Calculated properties

Within r²SCAN+rVV10, cubic Li<sub>2</sub>Sc<sub>2</sub>O (No. 227) is found to have a highest ⁴⁵Sc NQR frequency of 14.39 MHz.